Calculated properties

- subsurface O_i in NiAl(100) (Al termination), 1.5 O atoms/nm², most stable site up to 2.15 Å deep: rev-vdW-DF2 lowest of three vibrational eigenfrequencies with only the O atom free to move 305 cm-1, middle of the three vibrational frequencies of O (host atoms fixed) 461 cm-1, frozen-host frequency of the hardest of the three vibrational modes of the oxygen atom 491 cm-1